Calculated properties

In2GaAl3N6 (Cm, #8), carbon incorporated on the nitrogen sublattice (CN) (next to 3 Al and 1 In), 1 in 18
functional: r²SCAN+D4
remark: doubtful
calculated gap between filled and empty levels: 0.509 eV